First-principles data

With HSE06+D3(BJ), we obtain for CuInSb in I4mm, tetragonal (remark: doubtful: it includes the strain energy of another functional's geometry) an energy of formation of 0.14 eV per atom.

With RPA@r2SCAN, we obtain for Ir$_3$Pd$_5$ in P4/mmm, tetragonal an energy of formation of 0.14 eV per atom.

Calculations on InAlPBi in P3m1, trigonal with revTPSS yield an energy of formation of 0.05 eV per atom.

Calculations on Pt$_2$Ni$_3$In$_4$ in P3m1, trigonal with DFT (PBEsol) yield an energy of formation of -0.24 eV per atom.